Simulation summary

crystal & symmetry & method & remark & near-Fermi-level density of states (DOS, window half-width ≈ 0.2 eV) [states/eV per atom] \\
\hline
PdNiSn & P$\bar{6}$2m & GGA-PBEsol & doubtful & 0.371 \\